DFT-HSE06 predicts that a Na–Zn defect pair (Na_i–Zn_Si) in silicon-I (charge 0, spin 1/2, about Cs symmetry, nucleus: Si with 4 Si at 2.33 to 2.35 Å, 3.86 Å from the atom with the most spin) (remark: probably depends on the cell's size; the isotropic part lacks core polarization) has a ²⁹Si A-tensor principal component of least magnitude of -2.14 MHz, a ²⁹Si hyperfine parameter A2 (principal values ordered by magnitude) of -2.50 MHz and a largest-magnitude principal component of A(²⁹Si) of -14.8 MHz.
DFT-r2SCAN predicts that Pca2₁ Hf0.75Zr0.25O2 with 12.5% Gd on cation sites, compensated by vacancies on 3.12% of O sites (zero stress, one Hf21Zr7Gd4O62 SQS supercell, coherent switching, oxygen moving across the cation planes, Pbcm pathway) (remark: the same calculation in r2SCAN+rVV10 missed its lab check; real films switch at far lower fields) has an Ec,int from the path's maximum slope, forward direction of 22.1 MV/cm and a backward intrinsic coercive field (maximum-slope estimate from the switching path) of 32.1 MV/cm.